First-principles data

r2SCAN+rVV10 predicts that GaSeCl in P3m1, trigonal has a net spin moment of 0.00 μ_B/atom.
r2SCAN gives Mn16Ge3SbTe8 in Cmmm a largest atomic magnetic moment of 4.07 μB, a magnetisation μ0M of 0.00 T, a spin polarization ratio at the Fermi energy (absolute value) of 0.00 % and a FM stabilisation energy against the most favourable competing order of -307 meV per magnetic atom.
r2SCAN gives the (110) surface plane of Ti2Ta2O9 in Pmmn, orthorhombic a γ_surf of 0.64 J/m^2.
r2SCAN predicts that WSi2 in Fddd (no spin) has a calculated band gap Eg of 0.00 eV. Experiment gives WSi2 (hexagonal, P6222) a band gap of 0.4 eV (film, resistivity vs temperature).